First-principles data

Formula  System  Functional  Remark  Result
otherwise H-passivated Si(001)-2×1 surface with non-rebonded SB steps  reaction SiCl2(g) → SiCl2* (addition to dangling bonds; the Si atom bridges the two sites) at two neighbouring atoms of a step's edge (bare Si and bare Si), 4.73 nm² cell  HSE06-D3(BJ)//r²SCAN+rVV10  not checked against measurements  ΔE_rxn from the separated reactants to the product -2.63 eV
reaction dmbd* + O* → CH3C(CH2)C(CH2)CH2* + OH* on Ru(10-15)  dmbd: 2,3-dimethylbutadiene  optB88-vdW//rev-vdW-DF2  not checked against measurements  ΔE_rxn (species adsorbed separately) 0.28 eV
dissociation of Al(N(CH3)2)F2* into Al(N(CH3)2)F* and F* on Al-terminated Al3Ti(110)  -  rev-vdW-DF2  this method puts whole depositions too far uphill  ΔE_rxn (species adsorbed separately) 0.52 eV
clean W(110) surface  reaction WCl5 → WCl5* (between the inhibitors) at a full inhibitor layer of butanethiol (bound by BuSH → C4H9* + S* + ½ H2; 2.7 per nm²), 1.48 nm² cell  rev-vdW-DF2//r²SCAN+rVV10  not checked against measurements; the inhibitors move aside, over an unknown barrier  energy change of reaction from isolated reactants to adsorbed products -2.22 eV
the reaction CHOH* → CH* + OH* on Ni(111)  -  r²SCAN+rVV10//rev-vdW-DF2  not checked against measurements  ΔE_rxn (species adsorbed separately) -1.10 eV
hydroxylated monoclinic HfO2(001) surface bearing 7.6 bridging OH/nm²  etch step HF(g) → F (on 1 Hf) + H (on 1 O) (HF splitting its H-F bond, starting over Hf and O), 1.06 nm² cell  rev-vdW-DF2//r²SCAN+rVV10  not checked against measurements  ΔE from the separated reactants to the product -1.42 eV
SiH3N(CH3)2(a) → SiH2N(CH3)2(a) + H(a) on the (110) face of CsCl-prototype RuSi terminated by both Ru and Si  -  rev-vdW-DF2  not checked against measurements  ΔE_rxn (species adsorbed separately) -0.07 eV
decomposition of adsorbed CCHCC to adsorbed CCHC and adsorbed atomic carbon on the Ir(211) surface  -  rev-vdW-DF2  not checked against measurements  ΔE_rxn (species adsorbed separately) -0.36 eV
amorphous Si3N4 bearing 4.3 fluorine atoms and 4.3 NH groups per square nanometer  reaction RuO4 → RuO3* + O* (with further changes of bonds, opening one of the surface's Si-N bonds), 1.16 nm² cell  r²SCAN+rVV10  not checked against measurements; its edge-sharing tetrahedra may be unusually reactive; one patch of a glass that a learned potential made; the slab has a lower form  energy change of reaction from isolated reactants to adsorbed products -1.51 eV
amorphous MoO3 with 4.1 × 10¹⁴ OH/cm² (model of Mo native oxide)  reaction O-H* + MoO2Cl2 → O-MoO2Cl* + HCl at a full inhibitor layer of (dimethylamino)trimethylsilane (bound by SiMe3(NMe2) + H* → SiC3H9* + C2H7N; 2.7 per nm²), 1.46 nm² cell  rev-vdW-DF2//r²SCAN+rVV10  not checked against measurements; a surface atom is drawn up, over an unknown barrier; one patch of a glass that a learned potential made  reaction energy from the separated reactants to the separated products 0.25 eV
MoO(N(CH3)2)* → Mo(N(CH3)2)* + O* on Mo(111)  -  rev-vdW-DF2  this method puts whole depositions too far uphill  ΔE_rxn (species adsorbed separately) 0.28 eV
HF* ⟶ F* + H* dissociation on the Si-terminated (111) facet of TiSi2 (C54 phase)  -  optB88-vdW//rev-vdW-DF2  not checked against measurements  ΔE_rxn (species adsorbed separately) -1.24 eV
CH3CH(CH3)NCHCHNC(CH3)CH3(ads) → CH3CH(CH3)NCHCHNC(CH2)CH3(ads) + H(ads) on NiSi(111) with mixed Ni/Si termination  -  rev-vdW-DF2  not checked against measurements; the surface itself rearranges  ΔE_rxn (species adsorbed separately) -0.84 eV
the reaction SiCl2CH3* → CH3* + SiCl2* on Co/Si-terminated CoSi(100)  -  RPBE//rev-vdW-DF2  not checked against measurements  ΔE_rxn (species adsorbed separately) 0.58 eV
scission of SiH3F* into SiH2F* and H* on Si-terminated MnP-type RhSi(011) (cell axes ordered b < a < c)  -  r²SCAN+rVV10//rev-vdW-DF2  not checked against measurements  ΔE_rxn (species adsorbed separately) -0.85 eV
alpha-AlF3 (01-12), 5-fold coordinated site  ligand transfer F* + SiCl4 → Cl* + SiFCl3, which hands Cl to a top Al atom (originally bonded to 5 F), 1.92 nm² cell  rev-vdW-DF2//r²SCAN+rVV10  not checked against measurements; the ligand ends on another atom  reaction energy from the separated reactants to the separated products -0.13 eV; ΔE_des of the gaseous product 0.18 eV
conversion of the ring species cyclo[CH2CH2CH2CH2CH2CH2CH2CH2]* to cyclo[CH2CH2CH2CH2CH2CH2CH2CH]* with release of H* onto Rh(111)  -  optB88-vdW//rev-vdW-DF2  not checked against measurements  ΔE_rxn (species adsorbed separately) 0.23 eV
a-SiO2 slab with 4.1 surface OH per nm²  reaction O-H* + Ru(dmpd)2 → O-Ru(dmpd)* + Hdmpd (Ru(dmpd)2 = bis(2,4-dimethylpentadienyl)ruthenium) at a full inhibitor layer of bis(dimethylamino)dimethylsilane (bound by SiMe2(NMe2)2 + H* → SiC4H12N* + C2H7N; 2.1 per nm²), 1.45 nm² cell  rev-vdW-DF2//r²SCAN+rVV10  not checked against measurements; one patch of a glass that a learned potential made; the slab has a lower form  energy change of reaction from isolated reactants to adsorbed products 0.85 eV
BSG dielectric containing four boron atoms per 15 silicon atoms (represented by Si30B8O72)  reaction Si-O + H2O → Si-OH + H-O of one molecule with one Si-O bond, at one 1.63 Å bond picked as typical, with the attacked Si bonded to 4 O, and the leaving O to 2 Si at an angle of 140° to the bond  r²SCAN on r²SCAN+rVV10 geometries  the same calculation in r2SCAN+rVV10 missed its lab check on reaction energies; the glass is a bond-switching model  reaction energy relative to the gas-phase molecule and the pristine glass (negative = exothermic) 0.59 eV
the reaction CH2OH* → HCHO* + H* on Al-terminated Al3Ta(110)  -  r²SCAN+rVV10//rev-vdW-DF2  not checked against measurements  ΔE_rxn (species adsorbed separately) 0.08 eV
the reaction Ti(NH3)Br4* → Ti(HBr)(NH2)Br3* on N/Ti-terminated TiN(100)  -  r²SCAN+rVV10//rev-vdW-DF2  this method puts whole depositions too far uphill; a bond is so stretched that an adsorbate may be little more than its pieces  ΔE_rxn (species adsorbed separately) 1.49 eV
reaction Ti(CH3NCH2)* → Ti* + CH3NCH2* on Al-terminated γ-TiAl(110)  -  optB88-vdW//rev-vdW-DF2  this method puts whole depositions too far uphill  ΔE_rxn (species adsorbed separately) 1.06 eV
reaction SiCl2N(CH3)2(a) → SiClN(CH3)2(a) + Cl(a) on PtSi(011), Si termination, b < a < c axis convention  -  r²SCAN+rVV10//rev-vdW-DF2  not checked against measurements  ΔE_rxn (species adsorbed separately) -0.49 eV
a-Al2O3 slab with 7.2 surface OH per nm²  reaction [C5H7O2]* + Mo(C6H6)2 → [C5H7O2]Mo(C6H6)* + C6H6 at a full inhibitor layer of acetylacetone (enol) (bound by Hacac + OH* → C5H7O2* + H2O; 3.6 per nm²), less one molecule per cell,, 1.11 nm² cell  rev-vdW-DF2//r²SCAN+rVV10  not checked against measurements; a structure isn't fully relaxed; one patch of a glass that a learned potential made; the slab has a lower form  energy change of reaction from isolated reactants to adsorbed products 0.62 eV; reaction energy from the separated reactants to the separated products 0.85 eV